DFT results

r2SCAN with semicore states predicts that an O atom (bonded to 1 In and 3 Zn at 1.92 to 2.10 Å) in amorphous In-Zn oxide (In:Zn = 1:5) (defect-free, quenched sample 2) (remark: such values missed their lab check; a learned potential made the glass) has a quadrupole coupling C_Q of ¹⁷O of -1.54 MHz. PBE0-D3(BJ)//ωB97X-D3(BJ) gives gaseous BMe2(AsH3) (name: (arsine)dimethylboron) (remark: not checked against measurements) an anion vertical detachment energy (the anion is rearranged) of 3.06 eV. DFT (r2SCAN) gives an O atom (bonded to 1 In, 1 Ga and 2 Zn; 3.94 Å from the defect) at interstitial H (charge +1; as a hydroxyl; nearest metals Zn at 2.3 Å, In at 2.6 Å, In at 2.7 Å, In at 2.8 Å and In at 2.9 Å) in amorphous In-Ga-Zn oxide (In:Ga:Zn = 5:1:3) (remark: not checked against measurements; a learned potential made the glass; without the cell's charged background, about 0.2 eV higher per unit of positive charge; with the core hole its sign may differ) an initial-state O 1s binding-energy shift (relative to its element's mean in the defect-free film) of 0.01 eV and an initial-state O 1s binding-energy shift (relative to the same atom without the defect) of 0.10 eV. LAK with a full core hole on r2SCAN geometries predicts that an O atom (neighbours In at 1.97 Å (which has 5 O), In at 2.08 Å (6 O), In at 2.12 Å (6 O); 3.8 Å from the defect) at an O vacancy (charge +2; the missing O was bonded to 3 In and 1 Zn; nearest metals In at 2.1 Å, Zn at 2.5 Å, In at 2.6 Å, In at 2.6 Å and In at 3.5 Å) in amorphous ternary oxide containing indium and zinc in a mole ratio of 1 to 1 (remark: such values missed their lab check; a learned potential made the glass; includes a lasting rearrangement of the glass) has a shift of the onset of the O K-edge absorption (relative to the same atom without the defect) of -0.36 eV and a shift of the centroid of the O K-edge absorption (relative to the same atom without the defect) of 0.35 eV. DFT-PBEsol predicts that rutile-type TiO2 with 1 Sn substituted for Ti per 8 formula units (coherently strained (001) film, biaxial ε∥ = 0%, C2/m symmetry) (remark: not checked against measurements) has a lowest zone-center optical phonon (24-atom cell, no LO-TO splitting) of 36 cm-1 and a highest zone-center optical phonon (24-atom cell, no LO-TO splitting) of 788 cm-1. transition-state theory on rev-vdW-DF2//r2SCAN+rVV10 predicts that MoO2Cl2 adsorbed on a full inhibitor layer of butanethiol (bound by BuSH → C4H9S* + ½ H2; 5.4 per nm²) on clean Pt(111) surface (slab cell with a surface area of 1.67 nm²) (remark: not checked against measurements; with estimated vibrations) has a log10 of the rate constant of molecular desorption in s⁻¹ (250 °C) of 12.9. PBEsol ΔSCF on r2SCAN+rVV10 geometries gives a C atom (bonded to 3 H and C; one of 2 alike) of intact adsorbed tricarbonyl(2,3-dimethylbutadiene)ruthenium on clean Mo(110) surface (θ = 0.89 nm⁻²) (remark: not checked against measurements; at best metastable, as a reacted form is lower; a charge-transfer final state, so the main line may lie higher) a core-level C 1s binding-energy shift (relative to C bonded to 3 H and C in gaseous Ru(dmbd)(CO)3, after adding the adsorbate-free surface's work function) of -1.12 eV. DFT (r2SCAN) predicts that a Zn atom (bonded to 5 O; 3.93 Å from the defect) at interstitial H (charge -1; as H on metal; nearest metals In at 1.9 Å, In at 2.1 Å, In at 3.6 Å, In at 3.7 Å and In at 3.8 Å) in amorphous ternary oxide containing indium and zinc in a mole ratio of 2 to 1 (remark: such values missed their lab check; a learned potential made the glass; usually not the lowest form at this charge; the sign means little, as η is near 1) has a quadrupole coupling C_Q of ⁶⁷Zn of -10.4 MHz and a field-gradient asymmetry η of 0.96.